Formula	Space group	Method	Result
C24H12F8I2N6O2	P-1	r²SCAN+rVV10	nitrogen 2p occupation number per atom 3.3; centre of gravity of the occupied N 2p states with respect to the top of the valence band -4.28 eV; iodine 5p occupation number per atom 4.8; centre of gravity of the occupied I 5p states with respect to the top of the valence band -1.52 eV; fluorine 2p occupation number per atom 5.2; centre of gravity of the occupied F 2p states with respect to the top of the valence band -6.36 eV
CuTaGe2	P4/nmm	DFT (r2SCAN)	bulk modulus K 160 GPa
Rb2MgTiS4	I-4	r²SCAN+rVV10	hole effective mass in the ab plane 5.1 m₀; mh* (∥ c) 13 m₀
fcc La	Fm-3m	DFT (r2SCAN)	density of states at the Fermi level 1.97 per eV per atom